DFT results

GGA-PBE run on Ti2Cd (I4/mmm), (110) surface, 10.1 Å film finished: density of electronic states g(E) within roughly 0.2 eV on either side of the Fermi level = 1.484 states/eV per atom
GGA-PBE run on C54 TiSi2 (Fddd), (010) surface, 10.2 Å film finished: density of electronic states g(E) within roughly 0.2 eV on either side of the Fermi level = 0.567 states/eV per atom